First-principles data

| compound | space group | theory | volume [Å³/atom] |
|---|---|---|---|
| HfPtPd₂ | P4/mmm | HSEsol+SOC | 15.4 |
| HfIrCuAl | Imm2 | r2SCAN+rVV10 | 15.1 |